{"compound": "neodymium magnesium silicide (NdMgSi2)", "space_group": "No. 141", "method": "DFT (r2SCAN)", "vib. free energy (50 K) [meV per atom]": 40, "vib. free energy (100 K) [meV per atom]": 38, "vib. free energy (200 K) [meV per atom]": 23, "vib. free energy (298 K) [meV per atom]": -2, "vib. free energy (600 K) [meV per atom]": -118, "vib. free energy (1000 K) [meV per atom]": -332}
{"compound": "rhombohedral double perovskite Sr2CrOsO6", "method": "r2SCAN+U", "vib. free energy (50 K) [meV per atom]": 61, "vib. free energy (100 K) [meV per atom]": 60, "vib. free energy (200 K) [meV per atom]": 49, "vib. free energy (298 K) [meV per atom]": 31, "vib. free energy (600 K) [meV per atom]": -62, "vib. free energy (1000 K) [meV per atom]": -241}
{"compound": "LaV2Al20 intermetallic", "space_group": "No. 227", "method": "DFT (r2SCAN)", "vib. free energy (50 K) [meV per atom]": 44, "vib. free energy (100 K) [meV per atom]": 42, "vib. free energy (200 K) [meV per atom]": 30, "vib. free energy (298 K) [meV per atom]": 9, "vib. free energy (600 K) [meV per atom]": -98, "vib. free energy (1000 K) [meV per atom]": -297}
{"compound": "Sc2CrTeO8", "space_group": "No. 65", "method": "DFT (r2SCAN)", "vib. free energy (50 K) [meV per atom]": 73, "vib. free energy (100 K) [meV per atom]": 72, "vib. free energy (200 K) [meV per atom]": 66, "vib. free energy (298 K) [meV per atom]": 53, "vib. free energy (600 K) [meV per atom]": -22, "vib. free energy (1000 K) [meV per atom]": -176}
{"compound": "Sr3TaP3O", "space_group": "No. 62", "method": "r2SCAN+rVV10", "vib. free energy (50 K) [meV per atom]": 39, "vib. free energy (100 K) [meV per atom]": 35, "vib. free energy (200 K) [meV per atom]": 18, "vib. free energy (298 K) [meV per atom]": -10, "vib. free energy (600 K) [meV per atom]": -136, "vib. free energy (1000 K) [meV per atom]": -361}
{"compound": "Ba2ScAsO6", "space_group": "No. 225", "method": "DFT (r2SCAN)", "vib. free energy (50 K) [meV per atom]": 60, "vib. free energy (100 K) [meV per atom]": 59, "vib. free energy (200 K) [meV per atom]": 50, "vib. free energy (298 K) [meV per atom]": 33, "vib. free energy (600 K) [meV per atom]": -57, "vib. free energy (1000 K) [meV per atom]": -232}
{"compound": "yttrium silicide (YSi3)", "space_group": "No. 139", "method": "DFT (r2SCAN)", "vib. free energy (50 K) [meV per atom]": 41, "vib. free energy (100 K) [meV per atom]": 38, "vib. free energy (200 K) [meV per atom]": 25, "vib. free energy (298 K) [meV per atom]": 1, "vib. free energy (600 K) [meV per atom]": -112, "vib. free energy (1000 K) [meV per atom]": -321}
{"compound": "Ag2AuAlF6", "space_group": "C2/m", "method": "DFT (r2SCAN)", "vib. free energy (50 K) [meV per atom]": 47, "vib. free energy (100 K) [meV per atom]": 43, "vib. free energy (200 K) [meV per atom]": 26, "vib. free energy (298 K) [meV per atom]": 1, "vib. free energy (600 K) [meV per atom]": -118, "vib. free energy (1000 K) [meV per atom]": -333}